DFT results

| Crystal | Space group | Case | Functional | Remark | Result |
|---|---|---|---|---|---|
| NbTi | P4/mmm, #123 | - | HSE12 | - | electronic density of states near the Fermi level (within about 0.2 eV) 0.945 states/eV per atom; average electron speed at the Fermi level 5.549 10⁵ m/s |
| NbScP (110) surface | Pnma, #62 | slab thickness = 9.4 Å | DFT (r2SCAN) | - | electronic density of states near the Fermi level (within about 0.2 eV) 0.610 states/eV per atom |
| Pt4Cu | R-3m | (10-11) surface, 9.4 Å film | DFT (r2SCAN) | - | electronic density of states near the Fermi level (within about 0.2 eV) 1.315 states/eV per atom |
| SnPdZr (001) surface | Pnma, #62 | slab thickness = 11.8 Å | DFT-PBEsol | - | electronic density of states near the Fermi level (within about 0.2 eV) 0.788 states/eV per atom |
| Pd2Ti3Hf (110) surface | P4mm, #99 | slab thickness = 4.4 Å | r²SCAN+rVV10 | - | electronic density of states near the Fermi level (within about 0.2 eV) 1.234 states/eV per atom |
| Au3Co2Ti3 (10-10) surface | P-62m, #189 | slab thickness = 11.8 Å | HSEsol | - | electronic density of states near the Fermi level (within about 0.2 eV) 0.557 states/eV per atom |
| Rh2Si (100) surface | Pnma, #62 | slab thickness = 8.0 Å | hybrid DFT (HSE06) | - | electronic density of states near the Fermi level (within about 0.2 eV) 0.438 states/eV per atom |
| Sc4Zr5 | I4/mmm | (110) surface, 13.5 Å film | WC | - | electronic density of states near the Fermi level (within about 0.2 eV) 1.617 states/eV per atom |
| Sc6Sb5Se | C2/m | (010) surface, 12.2 Å film | hybrid DFT (HSE06) | - | electronic density of states near the Fermi level (within about 0.2 eV) 0.284 states/eV per atom |
| Cu5Rh | Cmmm, #65 | - | vdW-DF-C09 | - | electronic density of states near the Fermi level (within about 0.2 eV) 0.489 states/eV per atom |
| Co4Fe | P-3m1, #164 | - | DFT (r2SCAN) | - | electronic density of states near the Fermi level (within about 0.2 eV) 0.599 states/eV per atom; DOS spin polarization near E_F -58.17 %; highest spin moment of any atom 2.844 μ_B |
| SnSi4C3Ge2 | Imm2, #44 | 2D slab, 1L nanosheet | r²SCAN+rVV10 | - | electronic density of states near the Fermi level (within about 0.2 eV) 0.152 states/eV per atom |
| FeB-type HfSi (001) surface | Pnma, #62 | slab thickness = 5.2 Å | DFT-PBEsol | - | electronic density of states near the Fermi level (within about 0.2 eV) 0.944 states/eV per atom |
| YSi2 (10-11) surface | P6/mmm, #191 | slab thickness = 7.8 Å | r²SCAN+SOC | doubtful | electronic density of states near the Fermi level (within about 0.2 eV) 0.309 states/eV per atom |
| Ga2La2Mg | - | (100) slab, approximately 8 Å thick, indexed in the unit cell of the ordered structure | hybrid DFT (HSE06) | - | electronic density of states near the Fermi level (within about 0.2 eV) 0.562 states/eV per atom |
| MoW2Nb (010) surface | Immm, #71 | slab thickness = 6.7 Å | MS0 | - | electronic density of states near the Fermi level (within about 0.2 eV) 0.974 states/eV per atom |